{"formula": "SiSe2", "sg": "No. 72", "case": "+0.75% uniaxial strain along [100]", "xc": "r2SCAN+D3(BJ)", "remark": "doubtful: it relaxed to a cell whose proportions differ from the given one's by over 8%", "hole effective mass (harmonic mean over directions) [m_e]": 1.310, "strain energy per atom [meV per atom]": 0.019, "uniaxial stress (+ tensile, − compressive) [GPa]": 0.041}
{"formula": "SnZrFr8Te8", "sg": "No. 38", "xc": "r2SCAN meta-GGA", "hole effective mass (harmonic mean over directions) [m_e]": 1.516}
{"formula": "C2H7N3Se2", "sg": "No. 2", "xc": "rVV10", "remark": "doubtful: two programs disagree under rVV10", "hole effective mass (harmonic mean over directions) [m_e]": 3.145}
{"formula": "GaSc2Y3N6", "sg": "No. 25", "xc": "r2SCAN meta-GGA", "hole effective mass (harmonic mean over directions) [m_e]": 0.391}
{"formula": "C5H12N2S", "sg": "No. 14", "case": "at 0.5 GPa", "xc": "rVV10", "hole effective mass (harmonic mean over directions) [m_e]": 3.041}
{"formula": "Y2Ge2O7", "sg": "No. 15", "xc": "r2SCAN meta-GGA", "remark": "doubtful", "hole effective mass (harmonic mean over directions) [m_e]": 2.302}
{"formula": "Mo2AgLuO8", "sg": "No. 164", "case": "at 20 GPa", "xc": "r2SCAN+SOC", "hole effective mass (harmonic mean over directions) [m_e]": 2.620}
{"formula": "InBi2S4I", "sg": "No. 12", "case": "+1.5% biaxial strain in the (001) plane", "xc": "DFT (PBEsol)", "remark": "doubtful", "hole effective mass (harmonic mean over directions) [m_e]": 0.786}
{"formula": "H4MnAs3NS6", "sg": "No. 146", "case": "+1.5% biaxial strain in the (0001) plane", "xc": "HSE06 hybrid DFT", "remark": "doubtful", "hole effective mass (harmonic mean over directions) [m_e]": 2.793}
{"formula": "C6H4N2Se", "sg": "P21/c", "case": "at 1.5 GPa", "xc": "r2SCAN+D3(BJ)", "remark": "doubtful: two programs disagree under rVV10", "hole effective mass (harmonic mean over directions) [m_e]": 5.322}
{"formula": "LaFCl2", "sg": "R3m", "case": "+1% uniaxial strain along [1-100]", "xc": "HSE06+D3", "hole effective mass (harmonic mean over directions) [m_e]": 1.232, "strain energy per atom [meV per atom]": 0.570, "uniaxial stress (+ tensile, − compressive) [GPa]": 0.758}
{"formula": "Ca3SO6", "sg": "R-3", "case": "on the lattice of Ca3SeO6", "xc": "r2SCAN meta-GGA", "remark": "doubtful", "hole effective mass (harmonic mean over directions) [m_e]": 2.609}
{"formula": "Tl2PtF6", "sg": "No. 164", "xc": "BEEF-vdW", "remark": "doubtful", "hole effective mass (harmonic mean over directions) [m_e]": 4.138}
{"formula": "Sb2Se2Te", "sg": "No. 166", "case": "+2% uniaxial strain along [0001]", "xc": "rVV10", "remark": "doubtful: the gap is so narrow that the bands may be inverted", "hole effective mass (harmonic mean over directions) [m_e]": 0.145}
{"formula": "TaLaBa2O6", "sg": "No. 148", "case": "+0.75% uniaxial strain along [1-100]", "xc": "BEEF-vdW", "remark": "doubtful", "hole effective mass (harmonic mean over directions) [m_e]": 2.033}
{"formula": "Ga2Ba3O6", "sg": "No. 167", "xc": "r2SCAN meta-GGA", "hole effective mass (harmonic mean over directions) [m_e]": 2.979}